Within HSE06, a complex of the Cu interstitial and a Si substitutional on Hf in m-hafnium oxide (charge 0, spin 1/2, about C1 symmetry, nucleus: O with 1 Si at 1.64 Å and 2 Hf at 2.10 to 2.17 Å, 3.36 Å from the atom with the most spin) is found to have a l = 1 component of the spin population in the atom's PAW sphere of 0.027 electrons.
a Si dangling bond (backed by one Ge, one O and one Si) near the interface of HfO2/SiO2 on Si0.75Ge0.25(001) strained to Si (0.6 Å into the Si0.75Ge0.25 from interface 1, the upper (001) face of Si0.75Ge0.25 against SiO2, total charge 0, reaction: Si-H + H2S → Si-SH + H2) was studied in r2SCAN + transition-state theory with a kT/h prefactor (remark: one path at one site in one model; an end point may not be fully relaxed; the products have a lower arrangement; not checked against measurements), where its common logarithm of the zero-point-corrected back-reaction rate in s⁻¹ at 125 °C equals -15.4 and its common logarithm of the zero-point-corrected back-reaction rate in s⁻¹ at 400 °C equals -3.6.
Within HSE06, a near-interface Ga vacancy, HfO<sub>2</sub> on (110) GaAs (7.1 Å into the GaAs from interface 2, the lower (110) face of GaAs against HfO2, at a site bonded to 4 As, Fermi level at the VBM of GaAs, against α-Ga) (remark: one site in one model; the defect moves or rebonds away from this site; a hybrid's energy for a metal is a doubtful reference; not checked against measurements) is found to have a defect formation energy in charge state +3 of 3.22 eV, a defect formation energy in charge state +2 of 3.55 eV, a defect formation energy in charge state +1 of 3.29 eV and a defect formation energy in charge state 0 of 4.13 eV.
O at a vacancy of W near W on Si's site in tetragonal pentatungsten trisilicide (I4/mcm) (replacing one 8h Si atom) was studied in PBEsol (remark: not checked against measurements; may not be converged with the cell's size), where its formation energy relative to that of off-center O on Si's site, at the 8h Si site equals -0.49 eV.
Within HSE06 on r2SCAN geometries, an O atom (bonded to 2 Ga and 1 Zn; 2.66 Å from the defect) at an O vacancy (charge +2; the missing O was bonded to 3 Ga; nearest metals Ga at 2.2 Å, Ga at 2.5 Å, Ga at 2.6 Å, Ga at 3.1 Å and Zn at 3.1 Å) in amorphous ternary oxide containing gallium and zinc in a mole ratio of 5 to 1 (remark: such values missed their lab check; a learned potential made the glass) is found to have an electric quadrupole coupling constant C_Q of the O-17 nucleus of 5.49 MHz.
A Ga atom (bonded to 4 O; 3.52 Å from the defect) at interstitial H (charge -1; as H on metal; nearest metals Ga at 1.8 Å, Zn at 1.8 Å, Zn at 2.8 Å, In at 2.9 Å and Ga at 3.1 Å) in amorphous In-Ga-Zn-O (In:Ga:Zn = 1:3:2) was studied in r2SCAN (remark: not checked against measurements; a learned potential made the glass; usually not the lowest form at this charge; without the cell's charged background, about 0.2 eV higher per unit of positive charge; with the core hole its sign may differ), where its initial-state Ga 1s binding energy relative to the average for gallium in the defect-free film equals 0.08 eV and its Ga 1s BE shift (initial state only, same atom, defective minus pristine) equals -0.08 eV.
an intermediate of the gas-phase ligand exchange Pt(CH2CHCH2)2 + AlH3 → PtH(CH2CHCH2) + AlH2(CH2CHCH2) (singlet, with both the old and the new bonds) was studied in ωB97M-V//ωB97X-D3(BJ) (remark: not checked against measurements), where its ΔH(298 K) relative to separated reactants equals -128.4 kJ mol⁻¹.
Within HSE06+rVV10 on r2SCAN+rVV10 geometries, one Zn atom on free-standing monolayer 1T-PtSe2 with one Pt vacancy (remark: not checked against measurements; may not be converged; a trap on the path costs more to leave; from below, a trap on the path costs more to leave; the highest hop lies on one face, not in the crossing; leaving the opening costs more; this method shows no barrier at that structure) is found to have an E<sub>a</sub> for penetration of the sheet from above, from the landing site of -0.05 eV.
The reaction SiHCl* → SiCl* + H* (decomposition of an adsorbed fragment; the group's H moves to a surface Si atom that is two bonds from its site) bridging the two atoms of one dimer (Si and Si) on otherwise clean Si<sub>0.5</sub>Ge<sub>0.5</sub>(001)-(2×1) coherently strained to Si (−2.0% strain) (2.36 nm² cell) was studied in r2SCAN+rVV10 (remark: one random arrangement of the alloy), where its zero-point vibrational energy correction to the barrier height equals -0.10 eV and its ZPE contribution to the reaction energy ΔE equals -0.01 eV.
Within r2SCAN+rVV10, a C atom (in C3H9Si; bonded to 3 H and Si; C-Si 1.86 Å; one of 2 alike) of reacted SiMe3Cl (split into C3H9Si (on O) and Cl (on Zr)) on fluorinated m-ZrO<sub>2</sub>(001) with 7.5 bridging F/nm² (coverage 0.93 per nm²) (remark: other products may be lower) is found to have a carbon–hydrogen bond length of 1.09 Å and a height above the topmost non-hydrogen atom of the adsorbate-free surface of 2.5 Å.
An In atom (bonded to 6 O at 2.08 to 2.39 Å) in amorphous ternary oxide containing indium and gallium in a mole ratio of 2 to 1 (defect-free, quenched sample 3) was studied in r2SCAN with semicore states (remark: such values missed their lab check, which had only other elements; a learned potential made the glass), where its ¹¹⁵In NQCC (C_Q) equals -129 MHz.
An O atom (neighbours Ga at 1.78 Å (which has 3 O), Ga at 1.92 Å (5 O), Ga at 1.94 Å (5 O); 3.02 Å from the defect) at an O vacancy with one H 2.1 Å away (charge 0; as H on metal; the missing O was bonded to 3 Ga; the metals nearest to the vacant site are Ga at 1.1 Å, Ga at 1.8 Å, Ga at 3.0 Å, Ga at 3.5 Å and Ga at 3.7 Å) in amorphous-phase Ga<sub>2</sub>O<sub>3</sub> was studied in LAK on r2SCAN geometries (remark: not checked against measurements; a learned potential made the glass; this form is never the stable one in HSE06), where its isotropic hyperfine interaction constant of the ¹⁷O nucleus equals -49.6 MHz, its oxygen-17 principal hyperfine parameter A of smallest magnitude equals -35.2 MHz, its ¹⁷O hyperfine coupling A<sub>yy</sub> (intermediate-magnitude principal value) equals -35.8 MHz and its largest-magnitude ¹⁷O A-tensor principal component equals -77.9 MHz.
the aqueous species Ni(HO<sub>2</sub>)(H<sub>2</sub>O)<sub>5</sub>²⁺ (octahedral, quartet, ligand bound by 1 O, protonated at O; ligand, in any protonation state: peroxide) was studied in B3LYP-D4/C-PCM with no outer waters (remark: a ligand is largely a radical, so the oxidation state is only formal), where its harmonic frequency of the highest-energy normal mode equals 3818 cm⁻¹.
The Ti interstitial in monoclinic Al<sub>7</sub>BN<sub>8</sub> (Cm) (an ordered alloy) was studied in DD-RSH-CAM (remark: a lower state may be missing; a further charge may be stable; this method missed its lab check), where its q<sub>max</sub> (stable charge states) equals 4 e and its lowest charge state that is stable equals -2 e.
the gas-phase ligand exchange Ru(Me-amd)2(CO)2 + SiH(CH3)3 → RuH(Me-amd)(CO)2 + Si(CH3)3(N(C(CH3)(NCH3))(CH3)) (Me-amd: N,N'-dimethylacetamidinate) was studied in r2SCAN-D4//ωB97X-D3(BJ) (ωB97X-V for some structures) (remark: not checked against measurements), where its H(products) − H(reactants) at 298 K equals 15.5 kJ mol⁻¹.
An added O atom (bonded to 1 O at 1.45 Å, 1 Ga at 1.87 Å and 1 Zn at 2.00 Å; 1.7 Å into the amorphous InGaZnO4 from the interface) at interstitial O (charge 0; 1.7 Å into the amorphous InGaZnO4 from the interface) in a stack of amorphous InGaZnO<sub>4</sub> with an amorphous SiO<sub>2</sub> overlayer was studied in HSE06 (remark: one small model of the interface), where its net charge on O from ground-state IAO population analysis equals -0.55 e.
subsurface N interstitial at the Si-terminated ZrSi<sub>2</sub>(021) surface (axes c < a < b, the most weakly bound atom of an adsorbed layer of 9.8 N atoms/nm² (6 per cell), with the others left on the surface, most stable site 2.58 to 5.16 Å deep) was studied in RPBE on rescaled rev-vdW-DF2 geometries (remark: the same calculation in rev-vdW-DF2 missed its lab check on pure metals; the layer reconstructs the surface, and other reconstructions may be lower), where its energy relative to the adsorbed state N* equals 1.98 eV.
Within PBEsol on HSE06 geometries, a complex of the Cu interstitial and a Ga substitutional on Al in alpha-alumina (charge +2, spin 1/2, about C1 symmetry, nucleus: Ga with 6 O at 1.86 to 2.17 Å, part of the defect, 3.76 Å from the atom with the most spin) (remark: the isotropic part lacks core polarization) is found to have an A<sub>iso</sub>(⁶⁹Ga) of 11.0 MHz and an anisotropic part (A∥ − a<sub>iso</sub>)/2 of the ⁶⁹Ga hyperfine interaction of 1.75 MHz.
Within harmonic transition-state theory on r2SCAN+rVV10//rev-vdW-DF2, the elementary step N<sub>2</sub>O* → NO* + N* on Cl-covered Ru(0001) with 5.9 preadsorbed Cl atoms per nm² (1.02 nm² cell) (remark: the same calculation in rev-vdW-DF2 missed its lab check on clean surfaces' barriers) is found to have a lg(k<sub>fwd</sub>/s⁻¹) at 200 °C of 10.2, a lg(k<sub>fwd</sub>/s⁻¹) at 300 °C of 10.5, a lg(k<sub>fwd</sub>/s⁻¹) at 400 °C of 10.7, a log10 of the site-normalized backward rate constant in s⁻¹ at unit coverages, 300 °C of -6.4 and a log10 of the reactive sticking coefficient at 300 °C, neglecting site blocking by the layer of 0.0.
An Ag substitutional on Zn in orthorhombic ZnMgO<sub>2</sub> (Pmc2<sub>1</sub>) (an ordered alloy) was studied in r2SCAN with HSE06 band edges (remark: this method missed its lab check on levels), where its zero-phonon line energy E<sub>ZPL</sub> for capture of a hole by the defect with charge -1 equals 1.98 eV, its E<sub>rel</sub> (h⁺ capture at q = -1) equals 0.57 eV and its classical activation barrier to radiationless hole capture at a centre of charge -1 equals 0.86 eV.
Within r2SCAN+rVV10//rev-vdW-DF2, the reaction Ni(CH2CHCH2)(Cp)* → Ni(CH2CHCH2)* + (Cp)* on Al-terminated Ni2Al3(10-11) (remark: the same calculation in rev-vdW-DF2 missed its lab check; DFT didn't follow the whole path) is found to have an intrinsic activation energy of the surface step, from the adsorbed reactant of 0.67 eV and a saddle-point energy with respect to the gaseous reactant of -0.59 eV.
Within r2SCAN+rVV10, the band of the O-H stretch of OH bonded to Ga and In (one mode per cell) at the reacting site after the step O-H* + O-AlCl2* → (O)2AlCl* + HCl (earlier: AlCl3 monomer binds at O-H and loses Cl as HCl) on amorphous InGaZnO4 with 6.9 OH per nm² (1.2 nm² cell) (remark: not checked against measurements; one small patch, and a learned potential made the glass; other bonds also changed, which the equation doesn't show; the product may have lower forms) is found to have an infrared intensity I<sub>⊥</sub> (per cell, field perpendicular to the surface plane) of 23 km/mol.
Within HSE06, an N atom (bonded to 3 Si at 1.70 to 1.85 Å; 1.9 Å from the defect's centre; 3.6 Å into the amorphous Si3N4 from the interface at the N face (000-1) of GaN) at a Si dangling bond (backed by three N) (charge -1; 5.2 Å into the amorphous Si3N4 from the interface at the N face (000-1) of GaN) in a stack of Si<sub>3</sub>N<sub>4</sub> on the polar planes of GaN (remark: one small model of the interface) is found to have a net charge on N from ground-state IAO population analysis of -1.12 e.
Within DD-r2SCAN, a zirconium–oxygen divacancy in HZO (Pc) (on the O site with 2 Hf + 2 Zr neighbours at a mean 2.19 Å, net spin 0 μB at charge +2 and 1 μB at charge +1, in a metastable form at charge +1) (remark: a lower electronic state was found; the host also self-traps holes; such values missed their lab check) is found to have a vertical valence-band-to-defect transition energy, initial charge +2 of 5.83 eV.